compound & symmetry & case & method & result \\
\hline
Cd$_5$Se$_3$Te$_2$ & Imm2, no. 44 & +1.6% biaxial strain in the (010) plane & DFT (PBEsol) & total energy per atom referenced to zero strain 3.510 meV per atom; average in-plane normal stress (+ tensile, − compressive) 1.155 GPa \\
AgNCO & P2$_1$/m, no. 11 & -4.5% uniaxial strain along [100], other dimensions held & PET-MAD-S 1.6+D3(BJ) (machine-learned potential) & total energy per atom referenced to zero strain 3.374 meV per atom; applied uniaxial stress (σ > 0 for tension) -1.880 GPa \\
delafossite YCuO$_2$ & R$\bar{3}$m, no. 166 & +2% uniaxial strain along [11-20] & optB88-vdW & total energy per atom referenced to zero strain 2.573 meV per atom; applied uniaxial stress (σ > 0 for tension) 2.823 GPa \\
GaN & - & +2% biaxial strain in the (10-10) plane, other dimensions held & TM & total energy per atom referenced to zero strain 12.06 meV per atom; average in-plane normal stress (+ tensile, − compressive) 7.223 GPa \\